First-principles data

Compound  Symmetry  Case  Functional  Remark  Isotropic ¹⁷⁷Hf hyperfine coupling a [MHz]  Axial ¹⁷⁷Hf hyperfine coupling b (A∥ = a + 2b) [MHz]
monoclinic HfO2  P21/c  In on Hf's site next to interstitial Li, charge +1, spin 1/2, about C1 symmetry, nucleus: Hf with 7 O at 2.05 to 2.24 Å, 3.56 Å from the atom with the most spin  PBEsol on HSE06 geometries  the isotropic part lacks core polarization  -9.43  -0.31